DFT results

Pr5Si2O8(SeO3)3F (space group P-1), Cl substituting for O, Wyckoff position 2i (0.36, 0.67, 0.09); r2SCAN with HSE06 band edges; zero-phonon line for hole capture in charge state -1: 2.92 eV; lattice reorganization energy λ (h⁺ capture, initial q = -1): 0.94 eV; average vibrational quantum for hole capture by a center of charge -1: 56 meV; HR factor S, lower limit (h⁺ capture, charge state -1): 16.7; classical energy barrier for hole capture by multiphonon emission at charge -1: 1.05 eV; peak emission energy Eem for hole capture at charge -1 (if radiative): 1.98 eV
Sr3Fe2O5(011) slab (space group Immm), terminated by half a plane of Sr over O, Sr and O; r2SCAN+U; Δz of surface Sr (positive away from the slab center): -0.08 Å
AgGaTeSe (space group Cc), Sr on Ag's site, in the growth that favours it most; r2SCAN+rVV10 with HSE06 band edges; formation energy with the Fermi level at midgap: 1.72 eV
Cu2Cd0.667Mg0.333SiSe4 (space group Pmn21), random alloy; HSE06; calculated energy gap: 1.73 eV
La6MoO12 (space group R-3), (21-34) surface, ending in 2 O over La6MoO8; r2SCAN; ESS − EV (filled surface states): 0.48 eV; direction-averaged surface stress (tensile positive): 0.1 N/m
B8 barium monoxide, Ba monovacancy, growth conditions most conducive to defect formation; r2SCAN with HSE06 band edges; formation energy with the Fermi level at midgap: 0.28 eV
Cs2NaErCl6 (space group Fm-3m), Cl monovacancy; DD-RSH-CAM (remark: 4f levels left out); (+1/0) thermodynamic transition level above the valence band edge: 6.46 eV; (+1/0) thermodynamic transition level below the conduction band edge: 2.42 eV; (0/-1) thermodynamic transition level above the valence band edge: 7.43 eV; (0/-1) thermodynamic transition level below the conduction band edge: 1.44 eV
C10H8N4O14SYb2 (space group C2/c); r2SCAN+rVV10; depth of the monolayer conduction band minimum below the vacuum level: 5.41 eV; net magnetic moment of the monolayer: 2 μB per formula unit; layer thickness between outermost atomic planes: 10.91 Å; bulk layer spacing d: 9.88 Å; nearest atom-pair distance across the interlayer gap: 1.65 Å
MoMn2B4(001) slab (space group Immm), terminated by Mn over B; r2SCAN; sphere-integrated magnetic moment of the topmost manganese atoms: 3.20 μB
wurtzite gallium(III) nitride, Ge–N defect pair (Ge_Ga–N_i); HSE06; pairing energy (p-type limit, EF = Ev, energy released on pairing): -1.02 eV; pairing energy (EF = Ev + Eg/2, energy released on pairing): -0.22 eV; pairing energy (n-type limit, EF = Ec, energy released on pairing): 0.97 eV; pairing energy (neutral pair from neutral constituents, energy released on pairing): 1.56 eV
(Lu0.9Sc0.1)2Si2O7 (space group C2/m), disordered solid solution; r2SCAN; volume per atom: 12.4 Å^3/atom
orthorhombic zinc tantalate, neutral Zn monovacancy, Zn-rich conditions; r2SCAN; ΔEf without atomic relaxation: 7.90 eV